According to HSE06 ΔSCF on r²SCAN+rVV10 geometries, a surface Hf atom (bonded to 6 O, and to O of the adsorbate; 1.1 Å below the adsorbate-free surface's top heavy atom) beside intact adsorbed acetic acid on hydroxylated m-HfO₂(001) slab with 7.6 bridge-bonded OH per nm² of surface (areal coverage of 0.95 per square nanometer) (remark: its lab check passed, but had no case like this; its calibration, in a metal, may not carry over; at best metastable, as a reacted form is lower; less sure for a transition metal in a compound) has a core-level Hf 4f7/2 binding energy (from the vacuum level of the adsorbate-free surface, calibrated to one measured line) of 21.46 eV.